InP (F-43m) with Pb replacing 1.56% of the In atoms (3.1×10²⁰ cm⁻³), ordered doping with neutral centers, lattice parameters constrained to undoped r2SCAN+rVV10 values, excluding spin-orbit coupling by r²SCAN (remark: not checked against measurements) => calculated mean energy of the majority-spin Pb s level in the gap (above the valence band edge) 1.03 eV, calculated bottom of the majority-spin Pb s level in the gap (above the valence band edge) 0.95 eV, calculated top of the majority-spin Pb s level in the gap (above the valence band edge) 1.08 eV, filling of the majority-spin Pb s level in the gap 95 %, share on Pb of the majority-spin Pb s level in the gap 26 %